crystal & symmetry & system & functional & mh* (G0W0, lightest direction) [m_e] & mh* (G0W0, heaviest direction) [m_e] & assured G0W0 hole DOS effective mass [m_e] & G₀W₀ valence-band complexity factor & assured G₀W₀ valence-band complexity factor \\
\hline
orthorhombic Zn₃MoN₄ & Pmn2₁ & start: r²SCAN, carriers: holes & G₀W₀@r²SCAN & 1.20 & 1.68 & 1.40 & 0.9 & 0.9 \\
BeZnSi2P4 & I-4 & start: r²SCAN, carriers: holes & G₀W₀@r²SCAN & 0.54 & 0.57 & 1.08 & 2.8 & 2.8 \\